BeCdSi2P4 (space group I-4, No. 82), substitutional iridium on the beryllium site by the study of a defect in HSE06 (with r2SCAN's lattice and size correction) → donor ionisation energy E_C − E_D calculated with HSE06 1.45 eV, acceptor transition level of the defect above the valence band maximum (HSE06) 1.22 eV, distance of the deepest charge transition level from the closer band edge, calculated with HSE06 0.84 eV
Y5Ti3N8 (space group R-3m, No. 166) by r²SCAN → modulus of rigidity (G) 145 GPa, tensile modulus 352 GPa
Co4SnSb12 (space group Im-3) by r2SCAN+rVV10 → E_f -0.06 eV per atom
CaHf3N4 (space group P63/mmc, No. 194), neutral nitrogen-site vacancy by r²SCAN → total magnetic moment difference (cell with one vacancy minus perfect cell) 0.00 Bohr magnetons
Lu7HfNb8C16 (space group P-1) by r²SCAN → net magnetic moment μ 0.00 Bohr magnetons per atom
BiMg2O4 (space group Pmna, No. 53) by HSE06 → computed minimum direct band gap 2.15 eV
Sr2Pt5Cu5 (space group Cmmm, No. 65) by r²SCAN → E_f -0.43 eV per atom
Cu2HgSiTe3S (space group Cm, No. 8), nitrogen interstitial by r2SCAN+rVV10, against HSE06's band edges → donor ionization energy ΔE_D from the conduction band edge 0.71 eV, acceptor energy level E_A measured from the top of the valence band 0.49 eV, trap depth of the deepest defect level, relative to the nearest band edge 0.29 eV
Sc6Te2S3 (space group C2/m) by r²SCAN → crystallographic density D_x 4.27 g/cm3, formation energy with respect to competing phases 99 meV atom⁻¹, cohesion energy 4.97 eV per atom, DOS at the Fermi level 0.45 per eV per atom
NaBa2InO4 (space group P4/mmm) by r²SCAN → B_0 69 GPa
SrPd4Al8 (space group I4/mmm, No. 139) by r2SCAN+rVV10 → net magnetic moment μ 0.00 Bohr magnetons per atom
Pb6IrO12 (space group R-3, No. 148) by GGA-PBEsol → net magnetic moment μ 0.00 Bohr magnetons per atom
MnCo2Ga8 (space group P4/mmm, No. 123) by r²SCAN → computed E_gap 0.00 eV
Ti3AlB4 (space group P-6m2, No. 187), (0001) facet by r2SCAN+rVV10 → surface formation energy 2.39 J/m^2
SbTeS5 (space group P1, No. 1) by r2SCAN+rVV10 → net magnetic moment μ 0.00 Bohr magnetons per atom
Li2CaGeO4 (space group I-42m, No. 121) by derived from HSE06, and from the study of self-trapping (r2SCAN, with the carrier's self-interaction removed), with any spin-orbit correction → computed energy gap, corrected for any spin-orbit coupling, minus the depth of the self-trapped hole (STH) state measured from the VBM 4.11 eV